## Hf₀.₅Zr₀.₅O₂ (polar orthorhombic Pca2₁) doped with Sc on 6.25% of the cation sublattice and charge-balanced by vacancies on 1.56% of O sites, ε = +1% (biaxial), (111) film, Hf₁₅Zr₁₅Sc₂O₆₃ SQS supercell, uniform P reversal along the tetragonal-mediated path
HSE06 on r²SCAN+rVV10 geometries results
remark: not checked against measurements
ferroelectric switching barrier: 45.0 meV per formula unit

## polar orthorhombic (space group No. 29) HfO₂ co-substituted with Al (12.5% of cation sites) and Ti (6.25% of cation sites) plus compensating O-site vacancies (3.12% of O sites), zero external stress, one special quasi-random Hf₂₆Al₄Ti₂O₆₂ cell, domain-wall-free switching with interchange of the spacer and polar layers
HSE06 on r²SCAN+rVV10 geometries results
remark: not checked against measurements; the polar phase is strongly distorted
ferroelectric switching barrier: 38.6 meV per formula unit

## wurtzite AlN:Sc with 25% cation substitution and Sc columns running along the c axis, free of stress, Al₃₆Sc₁₂N₄₈ per cell, coherent 180° polarization switching through the hexagonal layered form
LDA results
remark: not checked against measurements
ferroelectric switching barrier: 94.9 meV per formula unit
ΔE between final and initial polarization states, E_final − E_initial, with dopants kept on their original sites: 0.0 meV per formula unit

## Hf₀.₅Zr₀.₅O₂ (polar orthorhombic Pca2₁) doped with Co on 3.12% of the cation sublattice and charge-balanced by vacancies on 1.56% of O sites, no applied stress, one quasirandom Zr₁₆Hf₁₅CoO₆₃ supercell, lowest-energy route found for polarity inversion of 32 f.u., path unconstrained
r2SCAN results
remark: not checked against measurements
ferroelectric switching barrier: 45.4 meV per formula unit

## Lu-substituted wurtzite AlN (16.7% cation-site substitution), (0001) epitaxial film, biaxial strain of +3%, alloy modelled by one Al₄₀Lu₈N₄₈ SQS, spatially uniform P reversal passing through hexagonal BN-like layers
PBEsol results
remark: not checked against measurements
ferroelectric switching barrier: 156.6 meV per formula unit
ΔE between final and initial polarization states, E_final − E_initial, with dopants kept on their original sites: 1.2 meV per formula unit
spontaneous polarisation along c, taken as half the switched charge: 103.4 μC cm⁻²

## ZrO₂ (Pca2₁) doped with Ge at 6.25% of the cation sublattice, ε = -1% (biaxial), (001) film, Zr₃₀Ge₂O₆₄ SQS supercell, uniform P reversal along the tetragonal-mediated path
r²SCAN+rVV10 results
remark: not checked against measurements
ferroelectric switching barrier: 24.6 meV per formula unit
ΔE between final and initial polarization states, E_final − E_initial, with dopants kept on their original sites: 10.5 meV per formula unit
spontaneous polarisation along c, taken as half the switched charge: 47.6 μC cm⁻²

## Sc-substituted wurtzite AlN (50% cation-site substitution), (0001) thin film, +2% epitaxial strain, one Al₂₄Sc₂₄N₄₈ SQS supercell, lowest unconstrained path found for ferroelectric switching of 48 f.u.
HSE06 on r²SCAN+rVV10 geometries results
remark: not checked against measurements
ferroelectric switching barrier: 10.4 meV per formula unit

## wurtzite Ga0.75Sc0.25N with Lu on 16.7% of the cation sites, stress-free, one quasi-random Ga28Sc12Lu8N48 cell, uniform polarization reversal through the layered hexagonal structure
PBEsol results
remark: not checked against measurements
ferroelectric switching barrier: 135.8 meV per formula unit
ΔE between final and initial polarization states, E_final − E_initial, with dopants kept on their original sites: -1.3 meV per formula unit
spontaneous polarisation along c, taken as half the switched charge: 106.6 μC cm⁻²

## magnesium-doped wurtzite ZnO (50% of cation sites) with dopants only in alternate basal planes, free of stress, Zn₂₄Mg₂₄O₄₈ per cell, coherent 180° polarization switching through the hexagonal layered form
HSE06 on r²SCAN+rVV10 geometries results
remark: not checked against measurements
ferroelectric switching barrier: 48.2 meV per formula unit

## polar orthorhombic (Pca21) ZrO2 with Gd on 6.25% of the cation sites and compensating vacancies on 1.56% of the O sites, (111) film at +1% biaxial strain, one quasi-random Zr30Gd2O63 cell, uniform polarization reversal with oxygen crossing the cation planes, through Pbcm
r²SCAN+rVV10 results
remark: not checked against measurements
ferroelectric switching barrier: 151.6 meV per formula unit
ΔE between final and initial polarization states, E_final − E_initial, with dopants kept on their original sites: 8.6 meV per formula unit
spontaneous polarisation along c, taken as half the switched charge: 68.9 μC cm⁻²
spontaneous polarisation normal to the film surface, P_s,⊥: 39.6 μC cm⁻²

## polar orthorhombic (Pca21) HfO2 with Sr on 3.12% of the cation sites and compensating vacancies on 1.56% of the O sites, (111) film at +1% biaxial strain, one quasi-random Hf31SrO63 cell, lowest unconstrained path found for polarization reversal in 32 formula units
r²SCAN+rVV10 results
remark: not checked against measurements
ferroelectric switching barrier: 52.1 meV per formula unit

## HfO₂ (polar orthorhombic Pca2₁) doped with Er on 12.5% of the cation sublattice and charge-balanced by vacancies on 3.12% of O sites, stress-free, single Hf₂₈Er₄O₆₂ special quasirandom structure, collective polarization reversal through the Pbcm intermediate with oxygen crossing the cation planes
r²SCAN+rVV10 results
remark: not checked against measurements
ferroelectric switching barrier: 182.1 meV per formula unit
ΔE between final and initial polarization states, E_final − E_initial, with dopants kept on their original sites: 21.3 meV per formula unit
spontaneous polarisation along c, taken as half the switched charge: 69.8 μC cm⁻²

## ZrO₂ (polar orthorhombic Pca2₁) doped with Ba on 6.25% of the cation sublattice and charge-balanced by vacancies on 3.12% of O sites, stress-free, single Zr₃₀Ba₂O₆₂ special quasirandom structure, collective polarization reversal through the Pbcm intermediate with oxygen crossing the cation planes
r2SCAN results
remark: not checked against measurements
ferroelectric switching barrier: 121.4 meV per formula unit
ΔE between final and initial polarization states, E_final − E_initial, with dopants kept on their original sites: 0.1 meV per formula unit
spontaneous polarisation along c, taken as half the switched charge: 61.6 μC cm⁻²

## ZrO₂ (polar orthorhombic Pca2₁) doped with Al on 6.25% of the cation sublattice and charge-balanced by vacancies on 1.56% of O sites, -2% biaxially strained (001) film, disorder represented by a single Zr₃₀Al₂O₆₃ SQS, concerted polarization flip via Pbcm as the oxygens pass between cations from one side of their plane to the other
HSE06 on r²SCAN+rVV10 geometries results
remark: not checked against measurements
ferroelectric switching barrier: 143.5 meV per formula unit

## polar orthorhombic (Pca21) Hf0.5Zr0.5O2 with La on 6.25% of the cation sites and compensating vacancies on 1.56% of the O sites, (111) film at +3% biaxial strain, one quasi-random Hf15Zr15La2O63 cell, lowest unconstrained path found for polarization reversal in 32 formula units
r²SCAN+rVV10 results
remark: not checked against measurements
ferroelectric switching barrier: 30.2 meV per formula unit

## Hf₀.₅Zr₀.₅O₂ (Pca2₁) doped with Ce at 12.5% of the cation sublattice, zero external stress, one special quasi-random Hf₁₄Zr₁₄Ce₄O₆₄ cell, domain-wall-free switching with interchange of the spacer and polar layers
HSE06 on r²SCAN+rVV10 geometries results
remark: not checked against measurements; the band's highest image may be no saddle; may be too low, as this method's own top may lie elsewhere; another path to the same state is lower
ferroelectric switching barrier: 22.8 meV per formula unit

## HfO₂ (polar orthorhombic Pca2₁) doped with La on 6.25% of the cation sublattice and charge-balanced by vacancies on 1.56% of O sites, unstressed, one Hf₃₀La₂O₆₃ SQS, uniform polarization inversion, polar → tetragonal → reversed polar
r²SCAN+rVV10 results
remark: not checked against measurements; the tetragonal structure is distorted
ferroelectric switching barrier: 71.4 meV per formula unit
ΔE between final and initial polarization states, E_final − E_initial, with dopants kept on their original sites: 47.9 meV per formula unit
spontaneous polarisation along c, taken as half the switched charge: 47.8 μC cm⁻²

## polar orthorhombic (Pca21) HfO2, (101) film at +2% biaxial strain, uniform polarization reversal with the polar and spacer layers swapping roles
HSE06 on r²SCAN+rVV10 geometries results
remark: not checked against measurements; may be too low, as this method's own top may lie elsewhere; another path to the same state is lower
ferroelectric switching barrier: 40.0 meV per formula unit

## wurtzite GaN with Sc on 25% of the cation sites, stress-free, one quasi-random Ga36Sc12N48 cell, lowest unconstrained path found for polarization reversal in 48 formula units
HSE06 on r²SCAN+rVV10 geometries results
remark: not checked against measurements
ferroelectric switching barrier: 88.1 meV per formula unit

## polar orthorhombic (space group No. 29) Hf₀.₅Zr₀.₅O₂ co-substituted with Al (6.25% of cation sites) and Ge (3.12% of cation sites) plus compensating O-site vacancies (1.56% of O sites), stress-free, single Zr₁₅Hf₁₄Al₂GeO₆₃ special quasirandom structure, collective polarization reversal through the Pbcm intermediate with oxygen crossing the cation planes
r2SCAN results
remark: not checked against measurements
ferroelectric switching barrier: 176.8 meV per formula unit
ΔE between final and initial polarization states, E_final − E_initial, with dopants kept on their original sites: 12.1 meV per formula unit
spontaneous polarisation along c, taken as half the switched charge: 80.8 μC cm⁻²

## wurtzite Al0.67Sc0.33N with B on 16.7% of the cation sites, (0001) film at -3% biaxial strain, one quasi-random Al24Sc16B8N48 cell, uniform polarization reversal through the layered hexagonal structure
HSE06 on r²SCAN+rVV10 geometries results
remark: not checked against measurements
ferroelectric switching barrier: 290.3 meV per formula unit

## ZrO₂ (polar orthorhombic, No. 29) doped with Y and Ta on 12.5% and 12.5% of the cation sites respectively, no applied stress, one quasirandom Zr₂₄Y₄Ta₄O₆₄ supercell, lowest-energy route found for polarity inversion of 32 f.u., path unconstrained
r2SCAN results
remark: not checked against measurements
ferroelectric switching barrier: 14.6 meV per formula unit

## La-substituted wurtzite GaN (16.7% cation-site substitution), (0001) epitaxial film, biaxial strain of +1%, alloy modelled by one Ga₄₀La₈N₄₈ SQS, spatially uniform P reversal passing through hexagonal BN-like layers
HSE06 on r²SCAN+rVV10 geometries results
remark: not checked against measurements
ferroelectric switching barrier: 421.2 meV per formula unit

## ZrO₂ (polar orthorhombic Pca2₁) doped with Zn on 6.25% of the cation sublattice and charge-balanced by vacancies on 3.12% of O sites, no applied stress, one quasirandom Zr₃₀Zn₂O₆₂ supercell, lowest-energy route found for polarity inversion of 32 f.u., path unconstrained
HSE06 on r²SCAN+rVV10 geometries results
remark: not checked against measurements
ferroelectric switching barrier: 8.9 meV per formula unit

## polar orthorhombic (Pca21) ZrO2 with Ce on 6.25% of the cation sites, (001) film at -3% biaxial strain, one quasi-random Zr30Ce2O64 cell, uniform polarization reversal with oxygen crossing the cation planes, through Pbcm
PBEsol results
remark: not checked against measurements
ferroelectric switching barrier: 95.4 meV per formula unit
ΔE between final and initial polarization states, E_final − E_initial, with dopants kept on their original sites: -0.2 meV per formula unit
spontaneous polarisation along c, taken as half the switched charge: 66.8 μC cm⁻²

## polar orthorhombic (Pca21) ZrO2 with Si on 3.12% of the cation sites and uncompensated vacancies on 1.56% of the O sites, stress-free, one quasi-random Zr31SiO63 cell, uniform polarization reversal with oxygen crossing the cation planes, through Pbcm
PBEsol results
remark: not checked against measurements
ferroelectric switching barrier: 137.4 meV per formula unit
ΔE between final and initial polarization states, E_final − E_initial, with dopants kept on their original sites: 18.6 meV per formula unit
spontaneous polarisation along c, taken as half the switched charge: 70.4 μC cm⁻²

## B-substituted wurtzite AlN (4.17% cation-site substitution), (0001) thin film, -1% epitaxial strain, one Al₄₆B₂N₄₈ SQS supercell, lowest unconstrained path found for ferroelectric switching of 48 f.u.
HSE06 on r²SCAN+rVV10 geometries results
remark: not checked against measurements
ferroelectric switching barrier: 88.2 meV per formula unit

## Gd-substituted wurtzite AlN (33.3% cation-site substitution), (0001) thin film, -1% epitaxial strain, one Al₃₂Gd₁₆N₄₈ SQS supercell, lowest unconstrained path found for ferroelectric switching of 48 f.u.
LDA results
remark: not checked against measurements
ferroelectric switching barrier: 25.5 meV per formula unit

## wurtzite Al0.75Sc0.25N with Y on 8.33% of the cation sites, (0001) film at +3% biaxial strain, one quasi-random Al32Sc12Y4N48 cell, uniform polarization reversal through the layered hexagonal structure
PBEsol results
remark: not checked against measurements
ferroelectric switching barrier: 75.9 meV per formula unit
ΔE between final and initial polarization states, E_final − E_initial, with dopants kept on their original sites: 11.5 meV per formula unit

## Y-substituted wurtzite AlN (33.3% cation-site substitution), zero pressure, single Al₃₂Y₁₆N₄₈ SQS realization, uniform (no nucleation or domain walls) switching through the layered hexagonal structure
LDA results
remark: not checked against measurements
ferroelectric switching barrier: 168.5 meV per formula unit
ΔE between final and initial polarization states, E_final − E_initial, with dopants kept on their original sites: 1.1 meV per formula unit

## AlN (wurtzite), Hf content 6.25% of cation sites, compensating cation vacancies 2.08% of cation sites, no applied stress, one quasirandom Al₄₄Hf₃N₄₈ supercell, lowest-energy route found for polarity inversion of 48 f.u., path unconstrained
LDA results
remark: not checked against measurements
ferroelectric switching barrier: 81.0 meV per formula unit

## Sc-substituted wurtzite GaN (16.7% cation-site substitution), (0001) epitaxial film, biaxial strain of 0%, alloy modelled by one Ga₄₀Sc₈N₄₈ SQS, spatially uniform P reversal passing through hexagonal BN-like layers
HSE06 on r²SCAN+rVV10 geometries results
remark: not checked against measurements
ferroelectric switching barrier: 453.4 meV per formula unit